a vertical PbI2/WSTe heterostructure of monolayers was studied in r2SCAN+rVV10 with HSE06 band edges (remark: this method failed a lab check: barrier for holes), where its valence band offset of WSTe with respect to PbI2 equals 2.17 eV. the junction between In0.0625Al0.5Ga0.4375As and AlAs, strained to In0.375Ga0.625As (110) was studied in HSE06 + spin-orbit coupling, where its conduction band offset of AlAs with respect to In0.0625Al0.5Ga0.4375As equals 0.126 eV, its valence band offset of In0.0625Al0.5Ga0.4375As with respect to AlAs equals 0.267 eV, its calculated bandgap of In0.0625Al0.5Ga0.4375As equals 1.48 eV and its calculated bandgap of AlAs equals 1.87 eV. Within r2SCAN+rVV10, chalcopyrite-type CuPN2(101) with a tetragonal LaOF(001) overlayer is found to have a work of interfacial separation of 0.957 J m⁻², a shortest distance across the interface of 1.87 Å and an interface dipole of -0.0459 eV. Within r2SCAN+rVV10, fcc Au(111) with a cubic YZn(111) overlayer is found to have a work of interfacial separation of 3.15 J m⁻², a shortest distance across the interface of 2.62 Å and a work function difference (YZn minus Au) of -2.71 eV. Within a dielectric-dependent hybrid + spin-orbit coupling, β-Al0.5Ga1.5O3/β-Al1.5Ga0.5O3 on β-Al0.5Ga1.5O3(−201) (remark: this method failed a lab check: barrier for holes) is found to have a valence band offset of β-Al0.5Ga1.5O3 with respect to β-Al1.5Ga0.5O3 of 0.351 eV. tetragonal Cu2HgSiTe4(001) with a bcc Nb(110) overlayer was studied in r2SCAN+rVV10 (remark: this method failed a lab check: work of separation), where its work of interfacial separation equals 2.47 J m⁻². Im-3m Li(110) on P6222 NbGe2(10-10), fit 4 was studied in r2SCAN+rVV10, where its work of interfacial separation equals 2.29 J m⁻², its shortest distance across the interface equals 2.45 Å and its work function difference (Li minus NbGe2) equals -1.28 eV. an α-Al(100) contact to tetragonal Ba2OTe(001) was studied in r2SCAN+rVV10 with HSE06 band edges (remark: this method failed a lab check: a barrier's change between two metals on one substrate), where its n-type Schottky barrier height equals 0.981 eV and its p-type Schottky barrier height equals 1.43 eV.